DFT results

tetragonal Ni2Rh5Hf [I4/mmm]
functional: PBEsol+DMFT
calculated band gap: 0.00 eV

trigonal AlB5N6 [P3m1], under 6 GPa pressure
functional: DFT-PBEsol
calculated band gap: 2.96 eV